formula  space group  theory  remark  formation energy from the elements [eV atom⁻¹]
Sr2NiO3Br  P4/nmm  DFT-PBEsol  -  -2.06
Si₂ZrGeO₈  I4̄2m, tetragonal  DFT-r2SCAN  -  -2.53
La₄AuAg₂Ga intermetallic  R3̄m, rhombohedral  DFT-r2SCAN  -  -0.52
quaternary Heusler CrFeCoGe  F4̄3m, cubic  RPA@PBEsol  doubtful: it includes the strain energy of another functional's geometry  -0.03